Computed values

C15 ScAl2
functional: r²SCAN
shear modulus: 79.0 GPa
Young's modulus: 186 GPa
Poisson ratio: 0.17
density: 3.05 g/cm³
hydrostatic bulk modulus: 95.2 GPa
universal anisotropy index: 0.02
observed: density = 3.017 g/cm³ (X-ray density)

Sc-Hf-Co-Cu compound ScHfCoCu (F-43m)
functional: r²SCAN
shear modulus: 56.9 GPa
Young's modulus: 148 GPa
Poisson ratio: 0.30
density: 8.86 g/cm³
hydrostatic bulk modulus: 121 GPa
universal anisotropy index: 0.20

Y3Mg3CuGe2 (yttrium magnesium copper germanide) (P-62m)
functional: r²SCAN
shear modulus: 53.6 GPa
Young's modulus: 129 GPa
Poisson ratio: 0.20
density: 4.71 g/cm³
hydrostatic bulk modulus: 72.0 GPa
universal anisotropy index: 0.57

ZrCu2P2 (Cmcm)
functional: r²SCAN
shear modulus: 74.3 GPa
Young's modulus: 191 GPa
Poisson ratio: 0.29
density: 6.52 g/cm³
hydrostatic bulk modulus: 149 GPa
universal anisotropy index: 0.11

V2CuSb3 (vanadium copper antimonide) (P-4m2)
functional: r²SCAN
shear modulus: 70.8 GPa
Young's modulus: 175 GPa
Poisson ratio: 0.23
density: 7.96 g/cm³
hydrostatic bulk modulus: 109 GPa
universal anisotropy index: 0.31

Sc-Pd-Pt-Zn compound Sc4Pd2PtZn (R-3m)
functional: r²SCAN
shear modulus: 35.1 GPa
Young's modulus: 95.7 GPa
Poisson ratio: 0.36
density: 7.54 g/cm³
hydrostatic bulk modulus: 116 GPa
universal anisotropy index: 0.55

Ba3Sn2MoO9 (barium tin molybdenum oxide) (C2/m)
functional: r2SCAN+U
shear modulus: 96.6 GPa
Young's modulus: 242 GPa
Poisson ratio: 0.25
density: 7.04 g/cm³
hydrostatic bulk modulus: 163 GPa
universal anisotropy index: 0.06

CaMgNi4 (F-43m)
functional: r²SCAN
shear modulus: 55.9 GPa
Young's modulus: 145 GPa
Poisson ratio: 0.29
density: 5.93 g/cm³
hydrostatic bulk modulus: 117 GPa
universal anisotropy index: 0.16